Calculated properties

When the reaction C2H5O* + H2 → EtOH + H* at a full inhibitor layer of ethanol (bound by EtOH + OH* → C2H5O* + H2O; 4.7 per nm²) on a-Ta2O5 with an OH site density of 4.7 sites/nm² (in-plane cell area 1.27 nm²) is calculated with r2SCAN+rVV10 (remark: an unconfirmed saddle; one patch of a glass that a learned potential made; the slab has a lower form), the H-O distance at the transition state (a bond that the reaction forms) is 1.14 Å, the H-Ta distance at the transition state (a bond that the reaction forms) is 1.94 Å, the H-H distance at the transition state (a bond that the reaction breaks) is 1.06 Å, the O-Ta distance at the transition state (a bond that the reaction breaks, shorter of two) is 2.15 Å, the O-Ta distance at the transition state (a bond that the reaction breaks, longer of two) is 3.39 Å and the lower bound on the transition state's imaginary frequency is 93 cm-1.
When the reaction C4H7O2* + H2O → nPrCOOH + OH* at a full inhibitor layer of butanoic acid (bound by nPrCOOH + OH* → C4H7O2* + H2O; 3.4 per nm²) on a-SiO2 with an OH site density of 4.1 sites/nm² (in-plane cell area 1.45 nm²) is calculated with r2SCAN+rVV10 (remark: one patch of a glass that a learned potential made; the slab has a lower form), the H-O distance at the transition state (a bond that the reaction forms) is 1.00 Å, the O-Si distance at the transition state (a bond that the reaction forms) is 1.68 Å, the O-H distance at the transition state (a bond that the reaction breaks) is 1.61 Å, the O-Si distance at the transition state (a bond that the reaction breaks) is 2.40 Å, the lower bound on the transition state's imaginary frequency is 107 cm-1 and the zero-point correction to the transition-state energy (relative to the separated reactants) is 0.13 eV.
We ran r2SCAN+rVV10 on the reaction C5H13O3Si* + H2O → C5H14O3Si + OH* at a full inhibitor layer of trimethoxy(propyl)silane (bound by Si(nPr)(OMe)3 + H* → SiC5H13O2* + CH4O; 1.8 per nm²) on TiN(111) capped by 1 ML O in the next-layer N positions, with one in three O bearing H (in-plane cell area 1.62 nm²) and found that its H-O distance at the transition state (a bond that the reaction forms) is 1.28 Å, its O-H distance at the transition state (a bond that the reaction breaks) is 1.07 Å, its O-Ti distance at the transition state (a bond that the reaction breaks, shortest of 3) is 2.11 Å, its O-Ti distance at the transition state (a bond that the reaction breaks, longest of 3) is 3.46 Å, its lower bound on the transition state's imaginary frequency is 131 cm-1 and its zero-point correction to the transition-state energy (relative to the separated reactants) is 0.04 eV.
We ran r2SCAN+rVV10 on the reaction Ru(acac)2* + H2 → RuH(acac)* + Hacac on amorphous MoO3 with 4.1 OH per nm² (a model of molybdenum's native oxide), carrying the product of O-H* + Ru(acac)3 → O-Ru(acac)2* + Hacac (in-plane cell area 1.46 nm²) (remark: one patch of a glass that a learned potential made; the precursor's own reaction is doubtful) and found that its H-O distance at the transition state (a bond that the reaction forms) is 2.17 Å, its Ru-H distance at the transition state (a bond that the reaction forms) is 1.94 Å, its H-H distance at the transition state (a bond that the reaction breaks) is 0.78 Å, its Ru-O distance at the transition state (a bond that the reaction breaks, shorter of two) is 2.02 Å, its Ru-O distance at the transition state (a bond that the reaction breaks, longer of two) is 2.47 Å and its lower bound on the transition state's imaginary frequency is 138 cm-1.
When the reaction Ru(C5H5)(CO)2* + H2 → RuH(C5H5)(CO)2* + H* (with that H on an atom that held the fragment, and then RuC7H6O2 leaves to the gas) on amorphous WO3 with 4.1 OH per nm² (a model of tungsten's native oxide), carrying the product of O-H* + RuCpEt(CO)2 → O-Ru(C5H5)(CO)2* + C2H6 (1.46 nm² cell) is calculated with r2SCAN+rVV10 (remark: one patch of a glass that a learned potential made; the precursor's own reaction is doubtful), the H-O distance at the transition state (a bond that the reaction forms) is 2.08 Å, the Ru-H distance at the transition state (a bond that the reaction forms) is 2.37 Å, the H-H distance at the transition state (a bond that the reaction breaks) is 0.76 Å, the lower bound on the transition state's imaginary frequency is 282 cm-1 and the zero-point correction to the transition-state energy (relative to the separated reactants) is 0.07 eV.